Computed values

compound  case  theory  result
second intermediate in the aqueous cleavage of the Ge-O bond of Ge(OH)3-OGe(OH)3 (a cluster model of GeO2) by water  3 further explicit waters, in pure water, associative path; at this point: adduct  ωB97M-V/SMD//B3LYP-D4  Ge-O WBO (bond to leaving group) 0.55; q_IAO(central Ge) 1.72 e; charge of the departing O atom in the intrinsic atomic orbital basis -0.96 e
first-formed intermediate in the aqueous reaction of HF2⁻ with the GeO2 model cluster GeCl3-OGeH3 that breaks the germanium–oxygen bond  3 further explicit waters, etchant at 1 mol/L, associative path; at this point: adduct  ωB97M-V/SMD//B3LYP-D4  Ge-O WBO (bond to leaving group) 0.75; q_IAO(central Ge) 1.30 e; charge of the departing O atom in the intrinsic atomic orbital basis -0.90 e; Wiberg bond order (WBO) of the new germanium–fluorine bond 0.44
GeCl2(OH)-OGeH3 (GeO2 cluster model) + F⁻ at TS1 of aqueous Ge-O bond cleavage  3 further explicit waters, etchant at 1 mol/L, associative path; at this point: Ge-F forms  ωB97M-V/SMD//B3LYP-D4  Ge-O WBO (bond to leaving group) 0.81; q_IAO(central Ge) 1.43 e; charge of the departing O atom in the intrinsic atomic orbital basis -0.91 e; Wiberg bond order (WBO) of the forming germanium–fluorine bond 0.09
second reaction intermediate (IM2) in the aqueous-phase Ge–O scission of the GeO2 model cluster GeCl2(OH)-OGeH3 by HCl  3 further explicit waters, etchant at 1 mol/L, its parts already together, associative path; at this point: adduct  ωB97M-V/SMD//B3LYP-D4  Ge-O WBO (bond to leaving group) 0.45; q_IAO(central Ge) 1.28 e; charge of the departing O atom in the intrinsic atomic orbital basis -0.78 e
the second transition state in the aqueous cleavage of the Ge-O bond of GeH2(SiH3)-OH (a cluster model of SiGe) by H2O2 (keeping its O-O bond)  3 further explicit waters, etchant at 1 mol/L, associative path; at this point: Ge-O breaks and 2 H transfers  ωB97M-V/SMD//B3LYP-D4  Ge-O WBO (bond to leaving group) 0.46; q_IAO(central Ge) 0.63 e; charge of the departing O atom in the intrinsic atomic orbital basis -0.89 e
second intermediate in the aqueous cleavage of the Ge-O bond of Ge(OGeH3)(OH)2-OGeH3 (a cluster model of GeO2) by H2O2 (keeping its O-O bond)  3 further explicit waters, etchant at 1 mol/L, associative path; at this point: adduct  ωB97M-V/SMD//B3LYP-D4  Ge-O WBO (bond to leaving group) 0.42; q_IAO(central Ge) 1.71 e; charge of the departing O atom in the intrinsic atomic orbital basis -0.78 e
second transition state in the aqueous cleavage of the Ge-O bond of Ge(OH)2F-OSiH3 (a cluster model of SiGe's oxide) by H3PO4  3 further explicit waters, etchant at 1 mol/L, associative path; at this point: H transfer  ωB97M-V/SMD//B3LYP-D4  Ge-O WBO (bond to leaving group) 0.46; q_IAO(central Ge) 1.79 e; charge of the departing O atom in the intrinsic atomic orbital basis -0.88 e
SiGe cluster model GeH2(SiH3)-OH in the intermediate state of its Ge–O bond-breaking reaction with HF in water  3 further explicit waters, etchant at 1 mol/L, associative path; at this point: adduct  ωB97M-V/SMD//B3LYP-D4  Ge-O WBO (bond to leaving group) 0.20; q_IAO(central Ge) 0.67 e; charge of the departing O atom in the intrinsic atomic orbital basis -0.75 e; Wiberg bond order (WBO) of the new germanium–fluorine bond 0.46